Simulation summary

HSE06 run on tin substituting for gallium together with added hydrogen near the amorphous Al2O3/amorphous InGa3Zn2O8 interface, 6.3 angstroms inside the InGa3Zn2O8 (amorphous) from interface 1 (remark: one site in one model; includes a wider rearrangement of the stack; its depth differs with its charge; not checked against measurements) finished: binding energy (positive if bound) relative to interstitial H 5.5 Å into the amorphous InGa3Zn2O8 (Fermi level at the VBM of amorphous InGa3Zn2O8) = 0.07 eV, binding energy (positive if bound) relative to interstitial H 5.5 Å into the amorphous InGa3Zn2O8 (Fermi level at mid-gap of amorphous InGa3Zn2O8) = 0.07 eV, binding energy (positive if bound) relative to interstitial H 5.5 Å into the amorphous InGa3Zn2O8 (Fermi level at the CBM of amorphous InGa3Zn2O8) = 0.07 eV